Calculations on O interstitial (O_i) near the interface, m-HfO2(001) on a-SiO2 (z = 5.5 Å into a-SiO2 (z = 0 at interface 1), nearest bonded atoms 1 O at q = +2 and 2 Si at q = -2) with HSE06 (remark: one site in one model; a metastable level; includes a wider rearrangement of the stack; the defect moves or rebonds away from this site; its depth differs with its charge; this method missed its lab check) yield a (0/-1) charge transition level above the VBM of amorphous SiO2 of 3.98 eV and a conduction band minimum of amorphous SiO2 minus the (0/-1) charge transition level of 3.49 eV.

With HSE06, we obtain for a Ga vacancy near the interface of SiO2 on the polar faces of Al0.25Ga0.75N (0.8 Å into the Al0.25Ga0.75N from interface 1, the metal face, (0001), of Al0.25Ga0.75N against SiO2, at a site bonded to 3 N + 1 O) (remark: one site in one model; a metastable level; includes a wider rearrangement of the stack; not converged with the cell's size; this method missed its lab check) a (-1/-2) charge transition level above the VBM of amorphous SiO2 of 3.17 eV and a conduction band minimum of amorphous SiO2 minus the (-1/-2) charge transition level of 4.31 eV.